Computed values

[PBEsol] CsCuSe in Cmcm: CBM effective mass = 0.35 m_0
[HSE12s+SOC] Ni5TlP in P4/mmm: cell volume per atom = 12.2 Å3/atom
[HISS] MnCoSn in #107 (remark: doubtful): cell volume per atom = 16.6 Å3/atom
[PBEsol] ordered Cd₀.₅Mg₀.₅O in #122: theoretical band gap = 1.13 eV
[r2SCAN+D3(BJ)] C₄H₁₂Si in #62, at 8 GPa: cell volume per atom = 6.5 Å3/atom
[OFR2] Hf₃B₂ in #127, on the lattice of Ta3B2: DOS within ~0.2 eV of EF = 0.802 states/eV per atom
[MACE-MPA-0 (machine-learned potential)] MgGaAlS3Se in P1: cell volume per atom = 23.5 Å3/atom
[PBEsol] CeSb5 in C2/m: E_form = -0.28 eV atom⁻¹
[r²SCAN] Al₃Sc₂In₂N₇ in #139, +1.5% biaxial strain in the (001) plane: CBM effective mass = 0.37 m_0
[PBEsol] InBi in P4/mmm (remark: doubtful): mean Fermi speed = 8.626 10⁵ m/s
[r²SCAN] Ca2Co2SiN in Immm, -0.5% biaxial strain in the (010) plane: longest Si bond length in the first coordination shell = 2.249 Å, (010) out-of-plane strain = 0.229 %
[PBEsol] In4GaAlN6 in P3, +3% shear strain between [11-20] and [1-100]: theoretical lowest direct bandgap = 0.345 eV
[r²SCAN] TiPtSn in P63/mmc: E_form = -0.66 eV atom⁻¹
[SCAN0] CoI₃ in #12, +1.6% uniaxial strain along [010]: theoretical lowest direct bandgap = 2.649 eV
[PET-OMat-S (machine-learned potential)] MoPd₁₂ in #204 (remark: without LO-TO splitting): highest phonon wavenumber at q = 0 (without LO–TO splitting) = 210 cm-1
[HSE06] VCo2Ge in Fm-3m: magnetic moment = 0.75 μB/atom